DFT results

Crystal & Space group & System & Method & Result \\
\hline
α-Ge3N4 & - & uniaxially strained by -1.2% along [11-20] & r2SCAN & computed smallest direct gap 2.904 eV \\
Ta8Ag & I4/mmm & - & PET-OMat-S (machine-learned potential) & formation energy 0.08 eV per atom \\
Pd2Au3In3 & P-62m & - & PBEsol & elastic constant C33 138.9 GPa; elastic constant C44 49.83 GPa; Poisson's ratio (Hill average) 0.347; longitudinal speed of sound in a polycrystal 3.751 km/s; transverse speed of sound in a polycrystal 1.814 km/s; elastic Debye temperature 231.5 K \\
Ni2SiO4 spinel & - & biaxially strained by +3% in the (111) plane & HSE06 & net magnetic moment 0.57 μB per atom \\